low-density amorphous structure of InGaZnO4 at 5.53 grams per cubic centimetre, Ga atom (bonded to 5 O; 3.69 Å from the defect) at interstitial H (charge -1; as a hydroxyl; nearest metals Zn at 2.3 Å, Zn at 2.4 Å, Ga at 3.0 Å, In at 3.0 Å and Zn at 3.0 Å) by LAK on r2SCAN geometries (remark: such values missed their lab check; a learned potential made the glass; metals trap two of the electrons, and in HSE06 such forms are almost never as stable as charge +1; includes a lasting rearrangement of the glass) => NQCC C_Q for Ga-71 -5.9 MHz